DFT-r2SCAN gives the (10-10) surface of Y3Ag2Al (P-3m1) (17.5 Å film) a density of states within about 0.2 eV of the Fermi energy of 0.690 states/eV per atom. DFT-HSE06 predicts that the Ti$_{6}$C$_{2}$O (001) surface (#136) (4.6 Å thick layer) has a density of states within about 0.2 eV of the Fermi energy of 0.738 states/eV per atom. r2SCAN+SOC gives W6Ag (R-3) a density of states within about 0.2 eV of the Fermi energy of 0.456 states/eV per atom. DFT-HSE06 predicts that a (111) slab of titanium trialuminide (TiAl$_{3}$) (thickness of about 11 Å, with substitution of the outermost Al by Co) has a density of states within about 0.2 eV of the Fermi energy of 0.454 states/eV per atom. PBEsol+SOC gives the Fe$_{5}$NiAl$_{6}$ (010) surface (#65) (6.0 Å thick layer) a density of states within about 0.2 eV of the Fermi energy of 1.109 states/eV per atom, a maximum site-projected spin moment of 1.806 μB and a highest atom-resolved orbital moment m$_{L}$ in absolute value of 0.083 μB. DFT-HSE06 gives the TiVW (100) surface (#129) (6.2 Å thick layer) a density of states within about 0.2 eV of the Fermi energy of 0.790 states/eV per atom. DFT-HSE06 gives the WC-type ruthenium monoboride (11$\bar{2}$0) surface (8.5 Å thick layer) a density of states within about 0.2 eV of the Fermi energy of 0.235 states/eV per atom. WC predicts that the Cu$_{2}$SiSe$_{4}$ (101) surface (#121) (4.7 Å thick layer) has a density of states within about 0.2 eV of the Fermi energy of 1.047 states/eV per atom. DFT-PBEsol predicts that a (100) slab of CaAgCuSi$_{2}$ (thickness of about 8 Å, with substitution of the outermost Ag by Cd) has a density of states within about 0.2 eV of the Fermi energy of 0.350 states/eV per atom. r2SCAN+rVV10 gives PdNi$_{2}$P (#63) a density of states within about 0.2 eV of the Fermi energy of 0.414 states/eV per atom. DFT-r2SCAN predicts that the ScVAu$_{4}$ (101) surface (#123) (12.8 Å thick layer) has a density of states within about 0.2 eV of the Fermi energy of 0.483 states/eV per atom, a spin polarization near E$_{F}$ of 15.21 % and a maximum site-projected spin moment of 2.486 μB. r2SCAN+rVV10 predicts that an isolated sheet of ZrVTe$_{4}$ (#10) (2 monolayers) (remark: doubtful) has a density of states within about 0.2 eV of the Fermi energy of 0.361 states/eV per atom and a spin polarization near E$_{F}$ of 45.10 %. DFT-PBEsol predicts that the YCo$_{2}$Si$_{2}$ (100) surface (#139) (11.5 Å thick layer) has a density of states within about 0.2 eV of the Fermi energy of 0.751 states/eV per atom. DFT (LDA) predicts that LaNi2Ga (P63/mmc) has a density of states within about 0.2 eV of the Fermi energy of 0.772 states/eV per atom. r2SCAN+SOC predicts that ScPtAgIn (#216) has a density of states within about 0.2 eV of the Fermi energy of 0.467 states/eV per atom and an average Fermi velocity of 5.667 10⁵ m/s. DFT-r2SCAN gives GdIr$_{2}$Si$_{2}$ (#139) (remark: not the ground state) a density of states within about 0.2 eV of the Fermi energy of 0.302 states/eV per atom, a spin polarization near E$_{F}$ of 6.46 % and a maximum site-projected spin moment of 7.107 μB. DFT-HSE06 predicts that Sr$_{3}$In$_{4}$Ge$_{2}$ (#12) has a density of states within about 0.2 eV of the Fermi energy of 0.173 states/eV per atom. DFT (LDA) gives the WTiO$_{4}$ (100) surface (#18) (11.6 Å thick layer) a density of states within about 0.2 eV of the Fermi energy of 0.404 states/eV per atom. vdW-DF3-opt2 predicts that the Mg$_{3}$WN$_{3}$ (001) surface (#63) (6.6 Å thick layer) has a density of states within about 0.2 eV of the Fermi energy of 0.257 states/eV per atom. DFT-r2SCAN gives the Ir$_{2}$CoZn (11$\bar{2}$0) surface (#160) (4.0 Å thick layer) a density of states within about 0.2 eV of the Fermi energy of 0.688 states/eV per atom, a spin polarization near E$_{F}$ of -29.67 % and a maximum site-projected spin moment of 2.177 μB. r2SCAN+SOC gives ordered PdIn$_{0.5}$Ga$_{0.5}$ (#194) a density of states within about 0.2 eV of the Fermi energy of 0.263 states/eV per atom. vdW-DF3-opt2 predicts that the HfIr$_{2}$Zn (110) surface (#225) (8.8 Å thick layer) has a density of states within about 0.2 eV of the Fermi energy of 0.468 states/eV per atom. DFT-PBEsol predicts that the (010) surface of Ag2GaS3 (Cc) (6.0 Å film) has a density of states within about 0.2 eV of the Fermi energy of 0.810 states/eV per atom. DFT-r2SCAN predicts that the (110) surface of AgCu3 (P4/mmm) (7.6 Å film) (remark: doubtful) has a density of states within about 0.2 eV of the Fermi energy of 0.347 states/eV per atom.